Simulation summary

harmonic transition-state theory on RPBE//rev-vdW-DF2 run on surface reaction CH2C(O)CHCHCHCH(ads) + O(ads) → CHCHCHCHC(CH)O(ads) + OH(ads) on Ir(211) (remark: a much lower path may exist) finished: log10 of the forward rate constant in s⁻¹ at 200 °C, per site at unit coverages = -6.8, log10 of the forward rate constant in s⁻¹ at 300 °C, per site at unit coverages = -3.2, log10 of the forward rate constant in s⁻¹ at 400 °C, per site at unit coverages = -0.7, base-10 logarithm of the per-site reverse rate constant in s⁻¹ at 300 °C and unit coverages = -2.1